Simulation summary

cubic In2O3, (Sn_In + Zn_In) complex, charge 0, on the In site with 6 O at 2.13 to 2.23 Å and the In site with 6 O at 2.18 Å, atom: Sn with 6 O at 2.05 to 2.11 Å, part of the defect by HSE06 ΔSCF on r2SCAN geometries (remark: such values missed their lab check, which had only other elements) -> core-level Sn 3d binding-energy shift (relative to Sn on In's site at charge +1) -0.51 eV
the gas-phase protolysis Al(C2H5)3 + CH3CH2OH → Al(CH3CH2O)(C2H5)2 + C2H6 by ωB97M-V//ωB97X-D3(BJ) -> reaction enthalpy at 298 K -153.5 kJ/mol, Gibbs energy of reaction at 100 °C and 1 bar -150.0 kJ/mol, Gibbs energy of reaction at 200 °C and 1 bar -148.6 kJ/mol, Gibbs energy of reaction at 300 °C and 1 bar -147.0 kJ/mol, Gibbs energy of reaction at 400 °C and 1 bar -145.2 kJ/mol
monoclinic Ga2O3, (Mg_Ga + Zn_Ga) complex, charge -1, spin 1/2, on the Ga site with 4 O at a mean 1.84 Å and the Ga site with 6 O at a mean 2.00 Å, about C1 symmetry, nucleus: Ga with 4 O at 1.83 to 1.87 Å, 3.36 Å from the atom with the most spin by PBEsol on HSE06 geometries (remark: the isotropic part lacks core polarization) -> isotropic ⁶⁹Ga hyperfine coupling a -18.4 MHz, axial ⁶⁹Ga hyperfine coupling b (A∥ = a + 2b) 0.66 MHz
Si2N2O in Cmc21, sinoite structure, axes c < b < a, in shear on (001) along [010], other stresses relaxed by DFT (r2SCAN) -> distance between the Si-N neighbours that the load stretches most (at 24.5% shear strain) 1.773 Å
bulk solid CuBr in F-43m, etch reaction CuBr(s) + TMEDA(g) → CuBr(TMEDA)(g) (TMEDA = tetramethylethylenediamine) by rev-vdW-DF2//r2SCAN+rVV10 (remark: only r2SCAN+rVV10 has a lab check's verdict) -> overall reaction energy per atom removed 0.15 eV
one additional Cl atom incorporated in an amorphous W36Si14N50 matrix, averaged over supercells, no ZPE correction by DFT (r2SCAN) (remark: not checked against measurements; a cell of the glass isn't fully settled; a site's energy may be too low, if the glass itself settled; a most stable site has a host atom moved to another place, and a lower one may have been missed; a learned potential made the glass) -> solution energy at the most stable site (per atom, from Cl2 gas) -1.34 eV
the reaction Ti(CH3)Cl3* → Ti(CH2)Cl3* + H* on Si-terminated C54-TiSi2(111) precovered with 3.7 N(CH3)2 per nm², 1.36 nm² cell by harmonic transition-state theory on r2SCAN+rVV10//rev-vdW-DF2 (remark: the same calculation in rev-vdW-DF2 missed its lab check on clean surfaces' barriers; the barrier may be far too high, as the path may not begin at the reactant's lowest pose; may be too fast, as any rise to the separated fragments isn't counted) -> log10 of the forward rate constant in s⁻¹ (200 °C) -1.6, log10 of the forward rate constant in s⁻¹ (300 °C) 0.6, log10 of the forward rate constant in s⁻¹ (400 °C) 2.1, log10 of the reaction probability per collision from the gas (300 °C, if the layer doesn't block it) -10.6
Ni(tmeda)(CH3)Cl(ads) + H(ads) → Ni(tmeda)Cl(ads) + CH4(ads) on Ni(111), tmeda: tetramethylethylenediamine by r2SCAN+rVV10//rev-vdW-DF2 (remark: the same calculation in rev-vdW-DF2 missed its lab check; only an estimate, as no saddle converged; further bonds break past the saddle) -> activation barrier from the separately adsorbed reactants 0.71 eV
an α-In2Se3-type monolayer of Ga2Se3, in a form with sixfold metals and the middle anion off-centre, on its own relaxed lattice by DFT-PBEsol (remark: not checked against measurements) -> energy relative to the polar form 111.77 meV per 5-atom cell
aqueous cleavage of the Si-O bond of Si-OH at a bridgehead of the cage Si(OSiH2O)3SiH (a cluster model of SiO2) by water (helped by H3PO4), 1 M etchant, 3 more waters treated explicitly, associative channel by ωB97M-V/SMD//B3LYP-D4 (remark: this method missed its lab check) -> gas-phase electronic part of the Gibbs energy barrier at 25 °C -30.5 kJ/mol, continuum solvation part of the Gibbs energy barrier at 25 °C 44.7 kJ/mol, zero-point part of the Gibbs energy barrier at 25 °C 0.0 kJ/mol, thermal enthalpy part of the Gibbs energy barrier at 25 °C -4.1 kJ/mol, entropic (-TΔS) part of the Gibbs energy barrier at 25 °C 69.4 kJ/mol
the reaction CH3CH2OH* → CH2CH2OH* + H* on Mo(110) precovered with 2.3 (Cp) per nm², 1.75 nm² cell by harmonic transition-state theory on optB88-vdW//rev-vdW-DF2 (remark: the same calculation in rev-vdW-DF2 missed its lab check on clean surfaces' barriers) -> log10 of the forward rate constant in s⁻¹ (200 °C) 4.2, log10 of the forward rate constant in s⁻¹ (300 °C) 5.6, log10 of the forward rate constant in s⁻¹ (400 °C) 6.6, log10 of the backward rate constant in s⁻¹ (300 °C, per site at unit coverages) 3.4
α-cristobalite SiO2(101) with 4.9 single silanols per nm², band of the O-H stretch of hydrogen-bonded OH bonded to Si (the higher in wavenumber of 2 such; one mode per cell) at the reacting site after the step Ge-O-H* + Hf(NMe2)4 → Ge-O-Hf(NMe2)3* + HNMe2 (earlier: GeCl4 binds at O-H and loses Cl as HCl, then H2O replaces the grafted group's Cl with OH, releasing HCl (three times)), 1.6 nm² cell by DFT-PBEsol (remark: such values missed their lab check in r2SCAN+rVV10; the product may have lower forms) -> harmonic wavenumber 3176 cm-1
Al7BN8 in Cm, monoclinic, point defect Au_B, chemically ordered alloy by r2SCAN with HSE06 band edges (remark: spin-orbit coupling matters here, and is left out; less sure for a partly filled d or f shell; a charge may not be stable; a lower state may be missing; the host's gap may be too narrow) -> transition level above valence band (+2/+1) 0.27 eV, transition level below conduction band (+2/+1) 4.82 eV
gaseous Sb(OEt)2, name: diethoxoantimony by binary-encounter-Bethe (BEB) theory on G0W0 levels//ωB97X-D3(BJ) (remark: not checked against measurements) -> electron energy at the peak of the ionization cross section 74 eV
gaseous Si(CH2tBu)(OMe)3, name: trimethoxy(neopentyl)silane by G0W0@ωB97X-D3(BJ)//ωB97X-D3(BJ) -> binding energy of occupied level 7 (counted from the highest, with levels of like energy grouped) 12.7 eV, binding energy of occupied level 8 (counted from the highest, with levels of like energy grouped) 12.9 eV, binding energy of occupied level 9 (counted from the highest, with levels of like energy grouped) 13.8 eV, binding energy of occupied level 10 (counted from the highest, with levels of like energy grouped) 15.0 eV, binding energy of occupied level 11 (counted from the highest, with levels of like energy grouped) 15.1 eV, binding energy of occupied level 12 (counted from the highest, with levels of like energy grouped) 15.4 eV
alpha-Al2O3 in R-3c, rhombohedral, point defect Na_Al, charge -1, spin 1/2, about C1 symmetry, nucleus: Na with 6 O at 2.04 to 2.25 Å, part of the defect, 2.1 Å from the atom with the most spin by DD-PBE0 on HSE06 geometries -> quadrupole coupling eQVzz/h of ²³Na 6.09 MHz, net spin on the atom (in its Voronoi cell) 0.014 electrons